Computed values

BiSbAs2 in R3m, #160, under uniaxial strain of -1% in the [1-100] direction; DFT (LDA); lowest optical phonon at the zone centre (negative if imaginary): 50.91 cm⁻¹
Cs2KCuF6 in Fm-3m, #225; DFT (LDA); lowest optical phonon at the zone centre (negative if imaginary): 76.25 cm⁻¹
Y2Au2Ga in Cmmm; DFT-r2SCAN; lowest optical phonon at the zone centre (negative if imaginary): 62.28 cm⁻¹
K2SCl6 in C2/m, #12; DFT-PBEsol; lowest optical phonon at the zone centre (negative if imaginary): 12.61 cm⁻¹; mean electronic relative permittivity: 3.877; long-wavelength refractive index (mean over directions): 1.969
NaYRuH6 in F-43m, #216; DFT-PBEsol; lowest optical phonon at the zone centre (negative if imaginary): 174.5 cm⁻¹; mean electronic relative permittivity: 5.539; long-wavelength refractive index (mean over directions): 2.354; birefringence (extraordinary less ordinary index): 0.000
ScZnRhO4 in Imma, #74, biaxial ε∥ = +1.5%, (100) plane; r²SCAN+D3(BJ); lowest optical phonon at the zone centre (negative if imaginary): 122.8 cm⁻¹
Cs3RbTe2 in P-4m2, #115, biaxial ε∥ = -0.75%, (001) plane; DFT-PBEsol; lowest optical phonon at the zone centre (negative if imaginary): 37.95 cm⁻¹; mean electronic relative permittivity: 3.637; long-wavelength refractive index (mean over directions): 1.907; birefringence (extraordinary less ordinary index): 0.005
Sr2CdO3 in I4/mmm, #139; DFT-r2SCAN; lowest optical phonon at the zone centre (negative if imaginary): 34.74 cm⁻¹; mean electronic relative permittivity: 4.246; long-wavelength refractive index (mean over directions): 2.061
In2AlP2As in I-4m2, #119, biaxial ε∥ = +1.6%, (001) plane; DFT-r2SCAN; lowest optical phonon at the zone centre (negative if imaginary): 60.41 cm⁻¹; mean lattice thermal conductivity at 300 K: 21.68 W/(m K); lattice thermal conductivity across the c axis at 300 K: 25.30 W/(m K); mean lattice thermal conductivity at 300 K with a single isotope of each element: 21.72 W/(m K)
Nb3CrC4 in Pm-3m; DFT-PBEsol; lowest optical phonon at the zone centre (negative if imaginary): 178.9 cm⁻¹
chalcopyrite AgGaSe2 in I-42d; PET-MAD-S 1.6 (machine-learned potential); lowest optical phonon at the zone centre (negative if imaginary): 30.26 cm⁻¹
Zn6TiO8 in Fm-3m, #225; DFT-PBEsol; lowest optical phonon at the zone centre (negative if imaginary): 60.34 cm⁻¹; mean electronic relative permittivity: 5.314; long-wavelength refractive index (mean over directions): 2.305; birefringence (extraordinary less ordinary index): 0.000